Calculated properties

compound & space group & case & theory & remark & result \\
\hline
β-Si$_3$N$_4$(0001) slab terminated by 6.0 NH$_2$ and 6.0 NH per square nanometer of surface & - & F atom (in F5W; bonded to W; F-W 1.90 Å; one of 4 alike) of the adsorbed product of the step N-H* + WF6 → N-WF5* + HF, surface coverage 0.67 nm⁻² & r2SCAN+rVV10 & the product may have lower forms & z coordinate relative to the highest non-hydrogen atom of the slab without adsorbate 1.6 Å \\
bare copper(111) & - & reaction C2H3O2* → C2H3O* + O* at a full inhibitor layer of acetic acid (bound by AcOH → C2H3O2* + ½ H2; 6.7 per nm²), simulation cell cross-section 1.48 nm² & optB88-vdW//r2SCAN+rVV10 & r2SCAN+rVV10 missed its lab check on layers' densities and losses & kinetic barrier 2.38 eV \\
Si(100)-(2×1) passivated with one Cl per dimer atom (two per dimer) & - & etch step (*Si)2(*SiCl)Si• + HBr(g) → (*Si)2(*SiCl)SiBr + H(g) (the dangling bond taking Br from HBr), 1.18 nm^2 surface supercell & HSE06-D3(BJ)//r2SCAN+rVV10 & not checked against measurements & reactant adsorption energy before reaction (negative means binding) -0.32 eV; net reaction energy including product desorption, relative to the separated reactants 0.21 eV; ΔE$_{rxn}$ (separated reactants → adsorbed products, before desorption) 0.19 eV; desorption energy of the gaseous reaction product 0.03 eV \\
an isolated pair of neutral C and Ti atoms & - & lowest electronic state found, head-on collision, by centre-of-mass energy & scalar-relativistic MP2 & not checked against measurements & r$_{min}$ at 1 eV 1.211 Å; r$_{min}$ at 3 eV 1.165 Å; r$_{min}$ at 10 eV 1.058 Å; r$_{min}$ at 30 eV 0.909 Å; r$_{min}$ at 100 eV 0.711 Å; r$_{min}$ at 300 eV 0.523 Å \\
a-InZnO (In:Zn = 1:2) & - & O atom (bonded to 1 In and 3 Zn; 3.15 Å from the defect) at interstitial H (charge -1; as H on metal; nearest metals Zn at 1.6 Å, In at 1.9 Å, Zn at 2.7 Å, Zn at 2.8 Å and Zn at 2.8 Å) & r²SCAN & not checked against measurements; a learned potential made the glass; the structure isn't a minimum in HSE06; usually not the lowest form at this charge; without the cell's charged background, about 0.2 eV higher per unit of positive charge; with the core hole its sign may differ & initial-state O 1s core-level binding energy shift relative to the O average in the defect-free film 0.37 eV; defect-induced initial-state shift in the O 1s binding energy of the same atom -0.17 eV \\
(CH3)2NNH2 on F-precovered Ir(111) (11.6 F/nm²) & - & surface cell area 1.03 nm² & rev-vdW-DF2 & - & Bader net charge Q$_{ads}$ 0.66 e; ΔΦ$_{ads}$ -1.83 eV; wavenumber of the stiffest harmonic adsorbate mode 3202 cm^-1 \\
clean TiN(100) & - & surface Ti atom (bonded to 5 N; 0.2 Å below the surface's top heavy atom; one of 13 alike) & r2SCAN ΔSCF on r2SCAN+rVV10 geometries & its lab check passed, but had no case like this & binding energy offset of the titanium 2p3/2 photoemission peak from the substrate's own peak 0.07 eV; Ti 2p3/2 core-level shift excluding final-state screening, relative to the same line of the substrate 0.11 eV; final-state contribution to the Ti 2p3/2 core-level shift relative to the substrate peak -0.04 eV \\
Pd5TlAs & P4/mmm & r2SCAN structure & PBEsol + Boltzmann transport with a constant mean free path & the same calculation in r2SCAN missed its lab check; a component's sign depends on the scattering that is assumed & normal Hall coefficient at 295 K (low field along a, negative for n-type conduction) -2.94 ×10⁻¹⁰ m³/C; low-field ordinary R$_H$ (295 K, H ∥ c) 6.68 ×10⁻¹⁰ m³/C; orientationally averaged weak-field ordinary Hall coefficient at 295 K 0.265 ×10⁻¹⁰ m³/C \\